crystal  case  theory  remark  distance from N to its nearest bonded Si neighbour [Å]  d_max(N–Si) [Å]  d(N–Hf_ads) [Å]
β-Si3N4(0001) with 6.0 NH2 and 6.0 NH per nm²  surface N atom (bonded to 3 Si, and to Hf of the adsorbate; 1.2 Å below the adsorbate-free surface's top heavy atom) beside the adsorbed product of the step N-H* + N-Hf(NEtMe)3* → (N)2Hf(NEtMe)2* + HNEtMe (earlier: Hf(NEtMe)4 binds at N-H and loses NEtMe as HNEtMe), coverage 0.67 per nm²  r²SCAN+rVV10  the product may have lower forms  1.75  1.77  2.49